CuY2KS4 in Cmcm, No. 63 by r2SCAN meta-GGA → optical permittivity ε_opt 5.83
NbK4Se4F in P-43m, No. 215 by r2SCAN meta-GGA → mean atomic volume 32.9 Å³/atom
calcium niobium oxynitride in Cc, No. 9 by r2SCAN meta-GGA → potential well depth ΔE of the polar state 29.1 meV/atom, polarization switching barrier 29.1 meV/atom
Ir3Y in R-3m, No. 166 by r2SCAN meta-GGA → maximum zone-center phonon frequency without the nonanalytic correction 235 1/cm, min. optical phonon freq. 16 1/cm, frequency of Y vibrating in phase with its periodic images 143 1/cm